First-principles data

compound & space group & system & method & remark & result \\
\hline
Ru & Fm$\bar{3}$m, cubic & stretched along [111] with all other stress components relaxed to a constant 8 GPa hydrostatic pressure, stress and strain in excess of their hydrostatic values & r²SCAN & past the first instability in r2SCAN & strain enthalpy (at 5% tensile strain) 61.2 meV/atom; strain enthalpy (at 7.5% tensile strain) 130.0 meV/atom; strain enthalpy (at 10% tensile strain) 217.2 meV/atom; strain enthalpy (at 12.5% tensile strain) 317.6 meV/atom; strain enthalpy (at 15% tensile strain) 426.6 meV/atom; strain enthalpy (at 17.5% tensile strain) 540.0 meV/atom \\
BAs & F-43m & under a constant hydrostatic pressure of 4 GPa, in tension along [100], other stresses relaxed, stress and strain counted from the hydrostatic state & r²SCAN & - & strain enthalpy (at 1% tensile strain) 1.2 meV/atom; strain enthalpy (at 2.5% tensile strain) 7.2 meV/atom; strain enthalpy (at 5% tensile strain) 28.4 meV/atom; strain enthalpy (at 7.5% tensile strain) 63.4 meV/atom; strain enthalpy (at 10% tensile strain) 111.5 meV/atom; strain enthalpy (at 12.5% tensile strain) 172.1 meV/atom \\